Computed values

crystal & case & method & remark & ΔE relative to the polar Pca2_1 phase [meV per formula unit] \\
\hline
Ge-doped monoclinic Hf₀.₇₅Zr₀.₂₅O₂ (P21/c) with 6.25% of cation sites substituted & zero pressure, one Hf₂₃Zr₇Ge₂O₆₄ SQS & r2SCAN meta-GGA & not checked against measurements & -51.4 \\